Computed values

## C2N2 (space group Pbca), +2% biaxial strain in the (001) plane, other dimensions held
HSEsol results
theoretical VBM–CBM gap: 6.26 eV

## TlRhSe2 (space group R-3m)
PET-OMat-S (machine-learned potential) results
volume: 23.4 Å3/atom

## Fr3KBr4 (space group Cmmm, orthorhombic)
PET-MAD-S 1.6 (machine-learned potential) results
remark: doubtful: it relaxed to a cell whose proportions differ from the given one's by over 8%
volume: 47.7 Å3/atom

## Al8PAs5Sb2 (space group R3m), +1% biaxial strain in the (11-20) plane
r2SCANh results
theoretical VBM–CBM gap: 1.15 eV

## CdCuTiSe4 (space group I-4, tetragonal)
SG4 results
electronic density of states near the Fermi level (within about 0.2 eV): 0.637 states/eV per atom

## CdZn3S2Te2 (space group R3m, rhombohedral)
PBEsol results
ΔEf: -0.48 eV/atom

## Cr2Mo5 (space group C2/m, monoclinic)
r2SCAN+rVV10 results
electronic density of states near the Fermi level (within about 0.2 eV): 0.611 states/eV per atom

## BaHg2P2 (space group P-3m1)
r2SCAN+rVV10 results
theoretical VBM–CBM gap: 0.00 eV

## Pb2Mg2S3Se (space group R3m, rhombohedral)
PBEsol results
ΔEf: -0.93 eV/atom

## Nb5Te2 (space group I4/mmm, tetragonal)
r2SCAN results
electronic density of states near the Fermi level (within about 0.2 eV): 0.796 states/eV per atom

## Ba3CrN3 (space group Cmcm, orthorhombic)
r2SCAN results
volume: 21.0 Å3/atom

## BaSr3SeTe3 (space group Amm2)
PBEsol results
volume: 35.9 Å3/atom

## IrWO4 (space group I41md), -1.6% uniaxial strain along [100]
CHGNet 0.3.0 (machine-learned potential) results
strain energy: 2.623 meV per atom
longitudinal stress in uniaxial tension (+) or compression (−): -4.516 GPa

## NaPdSb (space group P63/mmc, hexagonal)
PET-OMat-S (machine-learned potential) results
lowest zone-center optical phonon frequency (negative if imaginary): -38.80 cm⁻¹

## GaAl3B2N6 (space group P3m1, trigonal)
r2SCAN results
CBM effective mass: 0.40 m_e

## MnCo2Ni8 (space group C2/m)
MEAM (force field) results
lowest zone-center optical phonon frequency (negative if imaginary): 156.5 cm⁻¹

## MoNbSeTe3 (space group P3m1, trigonal)
rVV10 results
crystal density: 6.892 g/cc
⟨dNN⟩: 2.736 Å
lattice parameter a: 3.612 Å
lattice parameter c: 27.75 Å
avg. NN distance at the Nb site (6 neighbors): 2.741 Å

## CsRhS2 (space group R3m, rhombohedral)
BEEF-vdW results
volume: 23.3 Å3/atom

## Nb4CoPt3Al4 (space group Pm, monoclinic), -2.4% [010] uniaxial strain, lateral dimensions fixed
r2SCAN results
⟨dNN⟩: 2.490 Å
shortest Pt–X distance (X in the first shell): 2.389 Å
first-shell Pt bond distance (max.): 2.532 Å

## B2AsP (space group P-4m2, tetragonal)
HSE06 results
volume: 12.5 Å3/atom

## BaSbAs2 (space group C2/m, monoclinic), under 4 GPa
HSE06 results
electronic density of states near the Fermi level (within about 0.2 eV): 0.047 states/eV per atom

## KHCl2 (space group R-3m, rhombohedral)
LDA results
volume: 27.8 Å3/atom

## Ir3RhPt2 (space group P3m1, trigonal)
HSE06 results
ΔEf: 0.11 eV/atom

## Fe4ZnGa3 (space group R-3m, rhombohedral)
PET-OMat-S (machine-learned potential) results
ΔEf: 0.01 eV/atom